DFT results

SCAN gives Si-site Rh in cobalt hafnium silicide Co2HfSi2 [No. 139] (1 of 10 replaced) (remark: doubtful: it includes the strain energy of another functional's geometry) a substitution energy of 1.93 eV.